Calculated properties

| Compound | Theory | Remark | Result |
|---|---|---|---|
| copper (111)/lithium fluoride (110) | r2SCAN+rVV10 | - | equilibrium interfacial distance d_0 2.38 Å |
| cubic SrTl (111) contact on λ-NdBO3 (011) | r2SCAN+rVV10 with HSE06 band edges | this method failed a lab check: a barrier's change between two metals on one substrate; 4f levels left out | n-SBH 1.41 eV; p-SBH 5.02 eV |
| tellurium dioxide/tin disulfide heterobilayer | r2SCAN+rVV10 with HSE06 band edges | this method failed a lab check: barrier for holes | valence-band offset (bottom layer minus the top layer) -0.760 eV |
| β-In0.25Ga1.75O3/β-Al0.75In0.25GaO3 heterojunction on a (−201) β-Ga2O3 substrate | a dielectric-dependent hybrid + spin-orbit coupling | - | conduction-band offset (second layer minus the first layer) 0.560 eV; computed energy gap of the first layer 4.871 eV; computed energy gap of the second layer 5.527 eV |
| anti-ThCr2Si2-type La2BiO2 (103)/chalcopyrite copper aluminum ditelluride (110) stack | r2SCAN+rVV10 | - | minimum distance across the interface d_min 1.76 Å; interfacial dipole shift -1.79 eV |
| Rh2Ge/AlGaN2 (0001) | r2SCAN with HSE06 band edges | this method failed its lab check | n-SBH 1.38 eV; p-SBH 2.80 eV |
| silver/Cd2SeTe (110) | r2SCAN with HSE06 band edges | this method failed a lab check: a barrier's change between two contacts on one III–V crystal; this method failed a lab check: a barrier's change between two nitrides or other such compounds on Si or Ge | n-SBH 0.09 eV; p-SBH 1.01 eV |
| hexagonal InGaO3 (0001)/indium monoselenide (0001) (P-6m2) stack | r2SCAN+rVV10 | - | work of separation (WoS) 0.29 J m⁻²; minimum distance across the interface d_min 3.04 Å; interfacial dipole shift 0.61 eV |
| SrZrO3/Ca0.5Pb0.5HfO3 on SrZrO3(001) | a dielectric-dependent hybrid + spin-orbit coupling | - | valence-band offset (first layer minus the second layer) -1.380 eV; computed energy gap of the first layer 5.925 eV; computed energy gap of the second layer 4.421 eV |
| Fm-3m ZrN(100) on I41/amd ZrSiO4(110) | r2SCAN+rVV10 | this method failed a lab check: work of separation | work of separation (WoS) 1.15 J m⁻² |
| tetragonal TiAlN2 (001) [rock salt (100)]/rhombohedral sodium bifluoride (11-20) stack | r2SCAN+rVV10 | - | minimum distance across the interface d_min 1.02 Å; interfacial dipole shift 1.33 eV |
| YRh/CdZnTe2 (001) | r2SCAN with HSE06 band edges | this method failed its lab check | n-SBH 0.30 eV; p-SBH 1.18 eV |